Computed values

An O atom (bonded to 1 In and 2 Ga at 1.86 to 2.20 Å) in InGaZnO4 in a low-density amorphous state at 5.53 g/cm³ (quenched structure 1, no defects) was studied in r²SCAN (remark: such values missed their lab check; a learned potential made the glass), where its C_Q(¹⁷O) equals 4.22 MHz and its asymmetry ηQ of the quadrupole coupling tensor equals 0.58.